{"compound": "amorphous InGaZnO4", "system": "O atom (bonded to 1 In, 2 Ga and 1 Zn; 3.04 Å from the defect) at interstitial H (charge -1; as a hydroxyl; nearest metals Zn at 2.5 Å, Zn at 2.6 Å, In at 2.6 Å, In at 2.8 Å and Ga at 2.9 Å)", "method": "r²SCAN", "remark": "such values missed their lab check; a learned potential made the glass; metals trap two of the electrons, and in HSE06 such forms are almost never as stable as charge +1; includes a lasting rearrangement of the glass", "oxygen-17 quadrupolar coupling C_Q [MHz]": 2.86, "EFG asymmetry parameter η": 0.77}